When an unsupported (110) slab of rutile SnO₂ (space group P42/mnm) containing 4 cation layers (double-sided adsorption, 2 HF per side per (2×1) cell of 43 Å²) is calculated with r2SCAN+rVV10 (remark: not checked against measurements), the specific surface energy (mean of both faces, relative to the crystal and free HF at 0 K) is -0.12 J/m², the energy above the bulk rutile polymorph (P42/mnm) plus free HF at 0 K is -39.6 meV per cation and the E_ads per HF on the clean slab (negative if exothermic) is -2.191 eV.

When the reaction Cu(hfac)(cod)(g) + 2 Al(CH3)3(g) → CuAl(s) + Al(hfac)(CH3)2(g) + 1/2 cod(g) + 1/2 cyclo[CHCHCHCHCHCHCHCH](g) + 1/2 C2H4(g) + 3 CH4(g) (cod: 1,5-cyclooctadiene, hfac: hexafluoroacetylacetonate) is calculated with rev-vdW-DF2 (remark: this method missed its lab check, putting depositions too far uphill), the reaction energy (electronic) is -2.69 eV, the reaction free energy at 200 °C with each gas at 1 bar is -3.96 eV, the reaction free energy at 300 °C with each gas at 1 bar is -4.21 eV and the reaction free energy at 400 °C with each gas at 1 bar is -4.45 eV.

When the band of the O-H stretch of OH bonded to Si (one mode per cell) at the reacting site before the step (O)2Hf(NEtMe)2* + H2O → (O)2Hf(NEtMe)(OH)* + HNEtMe (earlier: Hf(NEtMe)4 binds at O-H and loses NEtMe as HNEtMe, then the grafted group loses NEtMe as HNEtMe to another O-H) on a-SiO₂ (4.1 OH/nm²) (A_cell = 1.5 nm²) is calculated with PBEsol (remark: one small patch, and a learned potential made the glass), the d_avg of the bonds involved in the stretching mode is 0.971 Å.

When HfO₂ in the polar orthorhombic Pca2₁ phase with La on 6.25% of the cation sublattice, layered by filling adjacent cation planes ⊥ b in turn, and charge-compensating vacancies on 1.56% of O sites (Hf₃₀La₂O₆₃ supercell, cell shape and volume relaxed to zero stress) is calculated with HSE06 on r2SCAN+rVV10 geometries (remark: not checked against measurements), the calculated VBM–CBM gap (counting any defect levels) is 5.06 eV.